First-principles data

a-InGaZnO (In:Ga:Zn = 5:1:3), O atom (bonded to 2 In and 2 Zn; 3.36 Å from the defect) at an O vacancy (charge 0; the missing O was bonded to 3 In and 1 Zn; nearest metals Zn at 1.7 Å, In at 2.0 Å, In at 2.2 Å, In at 2.8 Å and Zn at 3.0 Å)
functional: r2SCAN
remark: such values missed their lab check; a learned potential made the glass; it may ionize in a larger cell; the sign means little, as η is near 1
¹⁷O quadrupolar coupling constant C_Q: 1.93 MHz
EFG asymmetry parameter η: 0.95

a-Ga-Zn-O (cation ratio Ga:Zn = 5:1), O atom (bonded to 2 Ga and 1 Zn; to 3 Ga and 1 Zn without the defect; 2.87 Å from the defect) at an O vacancy holding two H (charge +2; as one H on metal and a hydroxyl; the missing O was bonded to 3 Ga; nearest metals Ga at 1.6 Å, Ga at 2.6 Å, Ga at 3.0 Å, Ga at 3.3 Å and Ga at 3.3 Å)
functional: HSE06 on r2SCAN geometries
remark: such values missed their lab check; a learned potential made the glass
¹⁷O quadrupolar coupling constant C_Q: 4.80 MHz

amorphous In-Ga oxide (In:Ga = 2:1), O atom (bonded to 1 In and 2 Ga; 2.99 Å from the defect) at an O vacancy (charge +2; the missing O was bonded to 2 In and 2 Ga; nearest metals In at 2.1 Å, Ga at 2.2 Å, In at 2.2 Å, Ga at 2.5 Å and Ga at 3.7 Å)
functional: r2SCAN
remark: such values missed their lab check; a learned potential made the glass
¹⁷O quadrupolar coupling constant C_Q: 3.99 MHz
EFG asymmetry parameter η: 0.88

non-crystalline In2O3, O atom (bonded to 4 In; 2.61 Å from the defect) at interstitial H (charge -1; as H on metal; nearest metals In at 2.1 Å, In at 2.2 Å, In at 2.4 Å, In at 2.5 Å and In at 3.2 Å)
functional: HSE06 on r2SCAN geometries
remark: such values missed their lab check; a learned potential made the glass; usually not the lowest form at this charge; includes a lasting rearrangement of the glass
¹⁷O quadrupolar coupling constant C_Q: -2.50 MHz

a-InGaZnO (In:Ga:Zn = 2:1:1), O atom (bonded to 2 In and 1 Ga; to 3 In and 1 Ga without the defect; 2.42 Å from the defect) at an O vacancy holding two H (charge 0; as two H on metals; the missing O was bonded to 1 In, 2 Ga and 1 Zn; nearest metals Ga at 1.7 Å, Zn at 1.8 Å, In at 2.2 Å, Ga at 3.1 Å and In at 3.7 Å)
functional: HSE06 on r2SCAN geometries
remark: such values missed their lab check; a learned potential made the glass
¹⁷O quadrupolar coupling constant C_Q: 6.31 MHz

amorphous In-Ga oxide (In:Ga = 1:2), O atom (bonded to 2 In and 2 Ga; 2.54 Å from the defect) at interstitial H (charge +1; as a hydroxyl; nearest metals Ga at 2.3 Å, In at 2.7 Å, Ga at 3.1 Å, In at 3.3 Å and Ga at 3.3 Å)
functional: r2SCAN
remark: such values missed their lab check; a learned potential made the glass
¹⁷O quadrupolar coupling constant C_Q: -1.64 MHz
EFG asymmetry parameter η: 0.24

a-InGaZnO (In:Ga:Zn = 4:1:1), O atom (bonded to 1 In, 1 Ga and 2 Zn at 1.88 to 2.39 Å), non-defective cell, melt-quench realization 7
functional: r2SCAN
remark: such values missed their lab check; a learned potential made the glass
¹⁷O quadrupolar coupling constant C_Q: 2.50 MHz
EFG asymmetry parameter η: 0.58

a-In-Zn-O (cation ratio In:Zn = 1:1), O atom (of a hydroxyl; neighbours In at 2.19 Å (which has 5 O), In at 2.27 Å (6 O), In at 2.29 Å (6 O); H at 0.987 Å; 0.99 Å from the defect) at interstitial H (charge +1; as a hydroxyl; nearest metals In at 2.6 Å, In at 2.7 Å, In at 2.8 Å, Zn at 3.0 Å and In at 3.1 Å)
functional: r2SCAN
remark: such values missed their lab check; a learned potential made the glass
¹⁷O quadrupolar coupling constant C_Q: -5.19 MHz
EFG asymmetry parameter η: 0.43

non-crystalline Ga2O3, O atom (bonded to 3 Ga; 2.61 Å from the defect) at an O vacancy holding one H (charge -1; as H on metal; the missing O was bonded to 3 Ga; nearest metals Ga at 1.9 Å, Ga at 2.0 Å, Ga at 2.2 Å, Ga at 3.0 Å and Ga at 3.2 Å)
functional: r2SCAN
remark: such values missed their lab check; a learned potential made the glass; metals trap two of the electrons
¹⁷O quadrupolar coupling constant C_Q: 5.47 MHz
EFG asymmetry parameter η: 0.78

a-InGaZnO (In:Ga:Zn = 3:2:1), O atom (bonded to 1 In and 3 Zn; 3.23 Å from the defect) at an O vacancy with one H 6.8 Å away (charge +1; as H on metal; the missing O was bonded to 2 In, 1 Ga and 1 Zn; the metals nearest to the vacant site are Zn at 1.9 Å, In at 1.9 Å, Ga at 2.3 Å, In at 2.5 Å and In at 3.4 Å)
functional: r2SCAN
remark: such values missed their lab check; a learned potential made the glass; includes a lasting rearrangement of the glass
¹⁷O quadrupolar coupling constant C_Q: -2.79 MHz
EFG asymmetry parameter η: 0.65

amorphous In-Ga-Zn oxide (In:Ga:Zn = 5:1:6), O atom (bonded to 3 In and 1 Zn; 3.51 Å from the defect) at an O vacancy (charge +2; the missing O was bonded to 4 Zn; nearest metals Zn at 2.0 Å, Zn at 2.1 Å, Zn at 2.1 Å, Zn at 2.3 Å and Ga at 3.3 Å)
functional: LAK on r2SCAN geometries
remark: such values missed their lab check; a learned potential made the glass; the sign means little, as η is near 1
¹⁷O quadrupolar coupling constant C_Q: -2.26 MHz

a-InGaZnO (In:Ga:Zn = 1:4:1), O atom (bonded to 2 Ga and 1 Zn; 3.46 Å from the defect) at interstitial H (charge +1; as a hydroxyl; nearest metals Ga at 2.4 Å, Ga at 2.4 Å, Ga at 2.8 Å, Zn at 3.0 Å and Ga at 3.1 Å)
functional: LAK on r2SCAN geometries
remark: such values missed their lab check; a learned potential made the glass; the sign means little, as η is near 1
¹⁷O quadrupolar coupling constant C_Q: 3.93 MHz

a-InGaZnO (In:Ga:Zn = 3:1:1), O atom (bonded to 2 In and 2 Zn; 3.07 Å from the defect) at interstitial H (charge -1; as a hydroxyl; nearest metals In at 2.3 Å, Zn at 2.3 Å, Zn at 2.6 Å, In at 2.7 Å and In at 2.8 Å)
functional: r2SCAN
remark: such values missed their lab check; a learned potential made the glass; it may ionize in a larger cell; metals trap two of the electrons, and in HSE06 such forms are almost never as stable as charge +1
¹⁷O quadrupolar coupling constant C_Q: 4.23 MHz
EFG asymmetry parameter η: 0.36

amorphous Ga-Zn oxide (Ga:Zn = 1:1), O atom (bonded to 2 Ga and 2 Zn; to 1 Ga and 2 Zn without the defect; 1.99 Å from the defect) at an O vacancy holding two H (charge +2; as one H on metal and a hydroxyl; the missing O was bonded to 2 Ga and 1 Zn; nearest metals Ga at 1.5 Å, Zn at 2.4 Å, Ga at 2.5 Å, Zn at 3.1 Å and Zn at 3.3 Å)
functional: LAK on r2SCAN geometries
remark: such values missed their lab check; a learned potential made the glass
¹⁷O quadrupolar coupling constant C_Q: -1.61 MHz

a-InGaZnO (In:Ga:Zn = 1:2:1), O atom (bonded to 1 In, 1 Ga and 1 Zn at 1.85 to 2.04 Å), non-defective cell, melt-quench realization 5
functional: r2SCAN
remark: such values missed their lab check; a learned potential made the glass
¹⁷O quadrupolar coupling constant C_Q: 4.55 MHz
EFG asymmetry parameter η: 0.16

a-In-Zn-O (cation ratio In:Zn = 1:2), O atom (bonded to 4 Zn; 3.06 Å from the defect) at an O vacancy holding one H (charge +1; as H on metal; the missing O was bonded to 1 In and 3 Zn; nearest metals Zn at 1.9 Å, Zn at 1.9 Å, In at 2.4 Å, Zn at 2.8 Å and In at 3.0 Å)
functional: r2SCAN
remark: such values missed their lab check; a learned potential made the glass; includes a lasting rearrangement of the glass
¹⁷O quadrupolar coupling constant C_Q: 1.71 MHz
EFG asymmetry parameter η: 0.56

amorphous In-Ga oxide (In:Ga = 1:5), O atom (bonded to 1 In and 2 Ga; to 2 In and 2 Ga without the defect; 2.55 Å from the defect) at interstitial H (charge -1; as a hydroxyl; nearest metals In at 2.5 Å, Ga at 2.6 Å, Ga at 2.6 Å, In at 3.0 Å and Ga at 3.2 Å)
functional: HSE06 on r2SCAN geometries
remark: such values missed their lab check; a learned potential made the glass; metals trap two of the electrons, and in HSE06 such forms are almost never as stable as charge +1
¹⁷O quadrupolar coupling constant C_Q: 4.19 MHz

a-In-Zn-O (cation ratio In:Zn = 5:1), O atom (bonded to 4 In and 1 Zn; 3.46 Å from the defect) at an O vacancy (charge +2; the missing O was bonded to 2 In and 1 Zn; nearest metals Zn at 2.3 Å, In at 2.5 Å, In at 2.9 Å, Zn at 3.2 Å and In at 3.2 Å)
functional: r2SCAN
remark: such values missed their lab check; a learned potential made the glass
¹⁷O quadrupolar coupling constant C_Q: -2.03 MHz
EFG asymmetry parameter η: 0.61

amorphous Ga-Zn oxide (Ga:Zn = 2:1), O atom (bonded to 2 Ga and 1 Zn; 3.33 Å from the defect) at an O vacancy (charge 0; the missing O was bonded to 2 Ga and 1 Zn; nearest metals Ga at 1.6 Å, Zn at 1.8 Å, Ga at 2.3 Å, Ga at 2.5 Å and Zn at 3.4 Å)
functional: LAK on r2SCAN geometries
remark: such values missed their lab check; a learned potential made the glass
¹⁷O quadrupolar coupling constant C_Q: 5.02 MHz

a-InGaZnO (In:Ga:Zn = 1:1:2), O atom (bonded to 1 Ga and 3 Zn; 2.45 Å from the defect) at an O vacancy holding one H (charge +1; as H on metal; the missing O was bonded to 1 Ga and 3 Zn; nearest metals Zn at 1.8 Å, Zn at 1.8 Å, Zn at 2.2 Å, Ga at 2.7 Å and Zn at 3.3 Å)
functional: HSE06 on r2SCAN geometries
remark: such values missed their lab check; a learned potential made the glass
¹⁷O quadrupolar coupling constant C_Q: -2.07 MHz

a-Ga-Zn-O (cation ratio Ga:Zn = 1:5), O atom (bonded to 4 Zn; 3.07 Å from the defect) at an O vacancy holding two H (charge 0; as two H on metals; the missing O was bonded to 4 Zn; nearest metals Zn at 1.6 Å, Zn at 2.1 Å, Zn at 2.1 Å, Zn at 2.7 Å and Zn at 3.5 Å)
functional: LAK on r2SCAN geometries
remark: such values missed their lab check; a learned potential made the glass; includes a lasting rearrangement of the glass
¹⁷O quadrupolar coupling constant C_Q: -1.32 MHz

a-InGaZnO (In:Ga:Zn = 3:1:2), O atom (bonded to 2 In, 1 Ga and 1 Zn; 3.07 Å from the defect) at an O vacancy with one H 2.1 Å away (charge -1; as H on metal; the missing O was bonded to 3 In; the metals nearest to the vacant site are In at 1.8 Å, In at 2.1 Å, In at 2.5 Å, In at 3.7 Å and In at 3.7 Å)
functional: LAK on r2SCAN geometries
remark: such values missed their lab check; a learned potential made the glass; the structure isn't a minimum in HSE06; it may ionize in a larger cell; metals trap two of the electrons, and in HSE06 such forms are almost never as stable as charge +1
¹⁷O quadrupolar coupling constant C_Q: -3.59 MHz

amorphous In-Ga-Zn oxide (In:Ga:Zn = 2:1:2), O atom (bonded to 3 In and 1 Ga; 3.45 Å from the defect) at interstitial H (charge +1; as a hydroxyl; nearest metals In at 2.5 Å, In at 2.5 Å, In at 2.7 Å, Zn at 3.0 Å and In at 3.3 Å)
functional: r2SCAN
remark: such values missed their lab check; a learned potential made the glass
¹⁷O quadrupolar coupling constant C_Q: 1.31 MHz
EFG asymmetry parameter η: 0.71

a-In-Ga-O (cation ratio In:Ga = 3:1), O atom (bonded to 2 In and 1 Ga at 1.90 to 2.18 Å) (the higher in coupling of 2 such), non-defective cell, melt-quench realization 8
functional: HSE06 on r2SCAN geometries
remark: such values missed their lab check; a learned potential made the glass
¹⁷O quadrupolar coupling constant C_Q: 4.99 MHz